Computed values

Q: What does HSE06 give for S_N at a two-Si-backed N dangling-bond site near the Si2N2O/Si(001) interface (0.4 Å into the amorphous Si2N2O from interface 1) (remark: one site in one model; not checked against measurements)?
A: The passivation reaction energy (negative if exothermic) exchanging atoms with orthorhombic S8 and N2 molecules (Fermi level at mid-gap of Si) is 0.39 eV.

Task: estimate the HSE06 result for the S_N substitutional at a three-Ga-backed N dangling-bond site near a SiO2/polar-face Al0.25Ga0.75N interface (1.1 Å into the Al0.25Ga0.75N from interface 2, the N face, (000-1), of Al0.25Ga0.75N against SiO2) (remark: one site in one model; not checked against measurements).
Answer: passivation reaction energy (negative if exothermic) exchanging atoms with orthorhombic S8 and N2 molecules (Fermi level at mid-gap of Al0.25Ga0.75N) -0.95 eV